Formula, Space group, System, Functional, Remark, Result
Al₂LuO₆Y, P3̄m1, "+3.6% strain along the [0001] axis, no transverse cell relaxation", r²SCAN, -, harmonic average of the effective mass of holes over crystal directions 1.319 m_e; energy difference ΔE with respect to the unstrained lattice 12.47 meV per atom; tension-positive uniaxial stress 9.917 GPa
AgInO₈W₂, P2, -, r²SCAN, doubtful, harmonic average of the effective mass of holes over crystal directions 2.187 m_e